{"formula": "Zn(0001)/HfO2(101) (tetragonal zirconia structure) interface", "xc": "r²SCAN+rVV10", "interfacial distance [angstrom]": 2.39}
{"formula": "BaPdS2(010)/ZnSe(110) interface", "xc": "r²SCAN+rVV10", "work of separation [J m-2]": 0.572, "closest atomic contact across the interface [angstrom]": 2.42, "interface dipole (ID) [eV]": -2.26}
{"formula": "CdSe/GaSb on GaSb(110)", "xc": "HSE06+SOC", "valence band offset of CdSe with respect to GaSb [eV]": -1.47, "calculated band gap Eg of CdSe [eV]": 1.39, "calculated band gap Eg of GaSb [eV]": 0.593}
{"formula": "MgS0.875Se0.125/ZnS0.5Se0.5 on GaAs(001)", "xc": "HSE06+SOC", "conduction band offset of ZnS0.5Se0.5 with respect to MgS0.875Se0.125 [eV]": -0.462, "valence band offset of MgS0.875Se0.125 with respect to ZnS0.5Se0.5 [eV]": -1.18, "calculated band gap Eg of MgS0.875Se0.125 [eV]": 4.23, "calculated band gap Eg of ZnS0.5Se0.5 [eV]": 2.60}
{"formula": "V(110) on a CuInSe2(110) substrate", "xc": "r²SCAN+rVV10 with HSE06 band edges", "remark": "this method failed a lab check: a barrier's change between two metals on one substrate", "n-type barrier height [eV]": -0.468, "p-type barrier height [eV]": 1.21}
{"formula": "single-layer BiOCl contacted by Pd(111)", "xc": "r²SCAN+rVV10", "work per unit area to rigidly separate the interface [J m-2]": 0.600, "interlayer distance [angstrom]": 2.50, "WF of the contact [eV]": 5.34, "shift of the vacuum level caused by the 2D overlayer [eV]": -0.618}
{"formula": "GaSb(110)/Sr3P2O8(01-12) heterointerface", "xc": "r²SCAN+rVV10 with HSE06 band edges", "valence band offset of GaSb with respect to Sr3P2O8 [eV]": 3.73, "conduction band offset of GaSb with respect to Sr3P2O8 [eV]": -3.19}
{"formula": "Cmce LaOS(110) on P63/mmc LiO(10-10)", "xc": "r²SCAN+rVV10", "work of separation [J m-2]": 0.932, "closest atomic contact across the interface [angstrom]": 1.87, "interface dipole (ID) [eV]": 1.10}
{"formula": "BeAl2O4(101)/MoSe2(0001) heterointerface", "xc": "r²SCAN+rVV10 with HSE06 band edges", "valence band offset of BeAl2O4 with respect to MoSe2 [eV]": -2.53, "conduction band offset of BeAl2O4 with respect to MoSe2 [eV]": 4.47}
{"formula": "AlP(100)/tetragonal HfO2(001) interface", "xc": "r²SCAN+rVV10", "work of separation [J m-2]": 1.06, "closest atomic contact across the interface [angstrom]": 1.78, "interface dipole (ID) [eV]": 0.838}
{"formula": "RbLaO2(10-14)/GaP(110) heterointerface", "xc": "r²SCAN+rVV10 with HSE06 band edges", "valence band offset of RbLaO2 with respect to GaP [eV]": -0.690, "conduction band offset of RbLaO2 with respect to GaP [eV]": 1.84}
{"formula": "Rb2O(110)/SnO2(110) heterointerface", "xc": "r²SCAN+rVV10 with HSE06 band edges", "valence band offset of Rb2O with respect to SnO2 [eV]": 1.81, "conduction band offset of Rb2O with respect to SnO2 [eV]": 1.70}